glassy InGaZnO₄, Ga atom (bonded to 5 O at 1.84 to 2.15 Å), defect-free quenched configuration #7
functional: HSE06 on r2SCAN geometries
remark: such values missed their lab check; a learned potential made the glass
C_Q(⁷¹Ga): 13.8 MHz